Simulation summary

Task: estimate the HSE result for Ca2TeO5 in Pnma.
Answer: theoretical direct band gap 3.85 eV and theoretical band gap with SOC 3.85 eV

Q: What does r²SCAN+rVV10 give for CsHf16C12Sb8 in P-3m1, No. 164?
A: The total magnetic moment per atom is 0.0 μ_B/atom.

Task: estimate the GGA-PBEsol result for ZrSn3O8 in P2_12_12, No. 18.
Answer: E_form -2.1 eV/atom

Q: What does HSE give for MgSnO2(OH)2 in Pm, No. 6?
A: The theoretical direct band gap is 4.72 eV.

Q: What does band alignment in G0W0 (on r²SCAN's bands) give for the (001) face of GeAs2O7 in P2_1, No. 4?
A: The G0W0 ionization potential is 12.00 eV and the one-shot GW electron affinity at the most stable facet is 6.06 eV.

Q: What does r²SCAN give for Zr2O2N in P-3m1?
A: The E_form is -2.8 eV/atom.

Task: estimate the r²SCAN result for KCu2NbS4 in Ama2.
Answer: atomic volume 24 Å3/atom

Task: estimate the r²SCAN result for K2CeY2Zr2O10 in I4/mmm, No. 139.
Answer: E_form -3.4 eV/atom